{"formula": "rhombohedral H1 Nb1 Se2", "sg": "R3m, no. 160", "xc": "r²SCAN+rVV10", "average electron effective mass [mₑ]": 0.66}
{"formula": "monoclinic As2 Mg1 P2", "sg": "P21/c, no. 14", "xc": "r²SCAN", "calculated energy gap [eV]": 0.69}